{"compound": "amorphous gallium-zinc oxide (1:5 Ga:Zn)", "system": "Zn atom (bonded to 4 O; 3.46 Å from the defect) at interstitial H (charge -1; as a hydroxyl; nearest metals Ga at 2.4 Å, Zn at 2.6 Å, Zn at 2.7 Å, Zn at 2.8 Å and Zn at 2.8 Å)", "method": "HSE06 on r²SCAN geometries", "remark": "such values missed their lab check; a learned potential made the glass; metals trap two of the electrons, and in HSE06 such forms are almost never as stable as charge +1; includes a lasting rearrangement of the glass", "C_Q (e²qQ/h) of ⁶⁷Zn [MHz]": -18.6}